Computed values

Task: estimate the DFT (r2SCAN) result for ScAg2Sn (P4/mmm).
Answer: shear modulus μ 35.2 GPa, Young's modulus E 93.0 GPa, ν 0.32, mass density 7.92 g/cc, bulk modulus B 86.2 GPa and universal anisotropy index (5G_V/GR + KV/KR − 6) 0.31

Task: estimate the r2SCAN+rVV10 result for trigonal AgScP₂Se₆ (P-31c, trigonal).
Answer: shear modulus μ 15.6 GPa, Young's modulus E 39.5 GPa, ν 0.27, mass density 4.71 g/cc, bulk modulus B 24.0 GPa and universal anisotropy index (5G_V/GR + KV/KR − 6) 1.6

Task: estimate the r2SCAN+rVV10 result for rhombohedral Sr₂IrAl (R3m, rhombohedral).
Answer: shear modulus μ 9.9 GPa, Young's modulus E 26.9 GPa, ν 0.36, mass density 5.02 g/cc, bulk modulus B 27.1 GPa and universal anisotropy index (5G_V/GR + KV/KR − 6) 3.3

Q: What does DFT (r2SCAN) give for tetragonal TiCu₄Zn₅ (P4/mmm, tetragonal)?
A: The shear modulus μ is 52.0 GPa, the Young's modulus E is 138 GPa, the ν is 0.32, the mass density is 8.02 g/cc, the bulk modulus B is 130 GPa and the universal anisotropy index (5G_V/GR + KV/KR − 6) is 3.9.

Q: What does DFT (r2SCAN) give for tetragonal Zr₃Ag₂ (I4/mmm, tetragonal)?
A: The shear modulus μ is 44.4 GPa, the Young's modulus E is 117 GPa, the ν is 0.32, the mass density is 7.89 g/cc, the bulk modulus B is 106 GPa and the universal anisotropy index (5G_V/GR + KV/KR − 6) is 1.4.

Q: What does DFT (r2SCAN) give for hexagonal InTaS₂ (P-6m2, hexagonal)?
A: The shear modulus μ is 32.2 GPa, the Young's modulus E is 81.5 GPa, the ν is 0.26, the mass density is 7.14 g/cc, the bulk modulus B is 55.7 GPa and the universal anisotropy index (5G_V/GR + KV/KR − 6) is 3.8.

Task: estimate the DFT (r2SCAN) result for hexagonal Mn₄Te₃Se (P-6m2, hexagonal).
Answer: shear modulus μ 23.8 GPa, Young's modulus E 62.8 GPa, ν 0.32, mass density 6.08 g/cc, bulk modulus B 57.3 GPa and universal anisotropy index (5G_V/GR + KV/KR − 6) 0.16

Q: What does DFT (r2SCAN) give for tetragonal Sr₂ZrPd₃Sb₄ (P-4m2, tetragonal)?
A: The shear modulus μ is 24.2 GPa, the Young's modulus E is 65.7 GPa, the ν is 0.36, the mass density is 7.24 g/cc, the bulk modulus B is 78.2 GPa and the universal anisotropy index (5G_V/GR + KV/KR − 6) is 0.03.

Q: What does r2SCAN+U give for VS3O9 (Cc)?
A: The shear modulus μ is 12.1 GPa, the Young's modulus E is 32.3 GPa, the ν is 0.33, the mass density is 2.69 g/cc, the bulk modulus B is 23.6 GPa and the universal anisotropy index (5G_V/GR + KV/KR − 6) is 4.2.

Q: What does DFT (r2SCAN) give for rock-salt ytterbium(II) sulfide?
A: The shear modulus μ is 55.5 GPa, the Young's modulus E is 131 GPa, the ν is 0.18, the mass density is 7.94 g/cc, the bulk modulus B is 67.7 GPa and the universal anisotropy index (5G_V/GR + KV/KR − 6) is 0.59.
In the lab, YbS (Fm-3m) shows a density of 7.38 g/cm³ and a bulk modulus of 74 GPa.

Q: What does DFT (r2SCAN) give for rhombohedral Sc₂InS (R3m, rhombohedral)?
A: The shear modulus μ is 47.9 GPa, the Young's modulus E is 120 GPa, the ν is 0.25, the mass density is 4.68 g/cc, the bulk modulus B is 79.2 GPa and the universal anisotropy index (5G_V/GR + KV/KR − 6) is 0.10.

Q: What does DFT (r2SCAN) give for orthorhombic YFe₂In (Pmma, orthorhombic)?
A: The shear modulus μ is 47.0 GPa, the Young's modulus E is 119 GPa, the ν is 0.27, the mass density is 6.96 g/cc, the bulk modulus B is 84.0 GPa and the universal anisotropy index (5G_V/GR + KV/KR − 6) is 0.91.

Q: What does r2SCAN+U give for triclinic NiFe₂V₃(PO₄)₆ (P1, triclinic)?
A: The shear modulus μ is 46.8 GPa, the Young's modulus E is 126 GPa, the ν is 0.35, the mass density is 3.46 g/cc, the bulk modulus B is 140 GPa and the universal anisotropy index (5G_V/GR + KV/KR − 6) is 0.89.

Task: estimate the DFT (r2SCAN) result for hexagonal Co₅Zn (P-62m, hexagonal).
Answer: shear modulus μ 85.8 GPa, Young's modulus E 225 GPa, ν 0.31, mass density 9.04 g/cc, bulk modulus B 198 GPa and universal anisotropy index (5G_V/GR + KV/KR − 6) 0.28

Q: What does r2SCAN+U+rVV10 give for monoclinic Fe(AsF₃)₂(AsF₆)₂ (P2₁/c, monoclinic)?
A: The shear modulus μ is 10.1 GPa, the Young's modulus E is 25.9 GPa, the ν is 0.28, the mass density is 3.70 g/cc, the bulk modulus B is 18.5 GPa and the universal anisotropy index (5G_V/GR + KV/KR − 6) is 0.46.

Q: What does DFT (r2SCAN) give for rhombohedral BaNiIrZn (R3m, rhombohedral)?
A: The shear modulus μ is 24.1 GPa, the Young's modulus E is 65.7 GPa, the ν is 0.36, the mass density is 8.62 g/cc, the bulk modulus B is 74.6 GPa and the universal anisotropy index (5G_V/GR + KV/KR − 6) is 8.2.

Q: What does DFT (r2SCAN) give for LaCuAl4Ge2 (R-3m)?
A: The shear modulus μ is 58.6 GPa, the Young's modulus E is 143 GPa, the ν is 0.22, the mass density is 4.78 g/cc, the bulk modulus B is 86.2 GPa and the universal anisotropy index (5G_V/GR + KV/KR − 6) is 0.26.

Task: estimate the DFT (r2SCAN) result for double perovskite La₂MgZrO₆.
Answer: shear modulus μ 77.2 GPa, Young's modulus E 197 GPa, ν 0.28, mass density 6.13 g/cc, bulk modulus B 148 GPa and universal anisotropy index (5G_V/GR + KV/KR − 6) 0.13

Task: estimate the DFT (r2SCAN) result for Y4PtPS2 (P2/m).
Answer: shear modulus μ 45.4 GPa, Young's modulus E 116 GPa, ν 0.28, mass density 5.94 g/cc, bulk modulus B 86.1 GPa and universal anisotropy index (5G_V/GR + KV/KR − 6) 0.70

Q: What does DFT (r2SCAN) give for tetragonal V₅FeSi₂ (P-4m2, tetragonal)?
A: The shear modulus μ is 128 GPa, the Young's modulus E is 315 GPa, the ν is 0.23, the mass density is 6.18 g/cc, the bulk modulus B is 194 GPa and the universal anisotropy index (5G_V/GR + KV/KR − 6) is 0.09.

Task: estimate the r2SCAN+U result for tetragonal CoMnAlO₄ (P4₁22, tetragonal).
Answer: shear modulus μ 78.7 GPa, Young's modulus E 208 GPa, ν 0.33, mass density 4.94 g/cc, bulk modulus B 199 GPa and universal anisotropy index (5G_V/GR + KV/KR − 6) 0.57

Q: What does DFT (r2SCAN) give for LiPdAl2 (Fm-3m)?
A: The shear modulus μ is 62.0 GPa, the Young's modulus E is 158 GPa, the ν is 0.27, the mass density is 4.99 g/cc, the bulk modulus B is 115 GPa and the universal anisotropy index (5G_V/GR + KV/KR − 6) is 2.5.

Q: What does DFT (r2SCAN) give for tetragonal Ba₂Ag₂TeSeF₂ (P4mm, tetragonal)?
A: The shear modulus μ is 21.4 GPa, the Young's modulus E is 56.1 GPa, the ν is 0.31, the mass density is 6.41 g/cc, the bulk modulus B is 48.2 GPa and the universal anisotropy index (5G_V/GR + KV/KR − 6) is 0.76.

Q: What does DFT (r2SCAN) give for Zr2IrPt (Amm2)?
A: The shear modulus μ is 46.4 GPa, the Young's modulus E is 128 GPa, the ν is 0.38, the mass density is 12.6 g/cc, the bulk modulus B is 173 GPa and the universal anisotropy index (5G_V/GR + KV/KR − 6) is 1.9.

Q: What does r2SCAN+U give for orthorhombic Fe₂ZrO₅ (Cmcm, orthorhombic)?
A: The shear modulus μ is 64.8 GPa, the Young's modulus E is 172 GPa, the ν is 0.33, the mass density is 4.73 g/cc, the bulk modulus B is 168 GPa and the universal anisotropy index (5G_V/GR + KV/KR − 6) is 0.53.

Task: estimate the DFT (r2SCAN) result for cubic Na₂LiAlH₆ (Fm-3m, cubic).
Answer: shear modulus μ 31.3 GPa, Young's modulus E 73.2 GPa, ν 0.17, mass density 1.47 g/cc, bulk modulus B 37.0 GPa and universal anisotropy index (5G_V/GR + KV/KR − 6) 0.15
Experimentally, Na2LiAlH6 (Fm-3m) has a density of 1.405 g/cm³.

Q: What does DFT (r2SCAN) give for tetragonal SrRhIrSn₂ (P4/nmm, tetragonal)?
A: The shear modulus μ is 30.7 GPa, the Young's modulus E is 84.3 GPa, the ν is 0.37, the mass density is 9.25 g/cc, the bulk modulus B is 109 GPa and the universal anisotropy index (5G_V/GR + KV/KR − 6) is 0.12.

Task: estimate the DFT (r2SCAN) result for cubic PuAl₂ (Fd-3m, cubic).
Answer: shear modulus μ 54.0 GPa, Young's modulus E 132 GPa, ν 0.22, mass density 8.24 g/cc, bulk modulus B 77.7 GPa and universal anisotropy index (5G_V/GR + KV/KR − 6) 0.09
Measurements on it find a density of 8.06 g/cm³ (Cu2Mg type, X-ray).

Q: What does DFT (r2SCAN) give for tetragonal Y₂RuIn (P4/mmm, tetragonal)?
A: The shear modulus μ is 38.5 GPa, the Young's modulus E is 99.8 GPa, the ν is 0.30, the mass density is 7.05 g/cc, the bulk modulus B is 79.5 GPa and the universal anisotropy index (5G_V/GR + KV/KR − 6) is 0.98.

Q: What does DFT (r2SCAN) give for tetragonal BaAg₈Al₄ (I4/mmm, tetragonal)?
A: The shear modulus μ is 22.8 GPa, the Young's modulus E is 62.6 GPa, the ν is 0.37, the mass density is 7.53 g/cc, the bulk modulus B is 81.6 GPa and the universal anisotropy index (5G_V/GR + KV/KR − 6) is 2.1.

Q: What does r2SCAN+rVV10 give for rhombohedral Ca₂PtGa (R3m, rhombohedral)?
A: The shear modulus μ is 12.6 GPa, the Young's modulus E is 33.6 GPa, the ν is 0.33, the mass density is 5.02 g/cc, the bulk modulus B is 23.4 GPa and the universal anisotropy index (5G_V/GR + KV/KR − 6) is 2.7.

Task: estimate the DFT (r2SCAN) result for monoclinic K₆Ti₂O₇ (P2₁/c, monoclinic).
Answer: shear modulus μ 18.1 GPa, Young's modulus E 46.7 GPa, ν 0.29, mass density 2.57 g/cc, bulk modulus B 36.3 GPa and universal anisotropy index (5G_V/GR + KV/KR − 6) 0.21